DFT (r2SCAN) gives the substitutional Mg-F pair (both on Cu sites) in copper (Cu) [Fm-3m, No. 225] (108-site supercell, 4.04 Å apart, on lattice sites 3.57 Å apart, sharing no host neighbours) a d_min(F-Cu) of 2.21 angstrom and a F off-site displacement of 0.47 angstrom.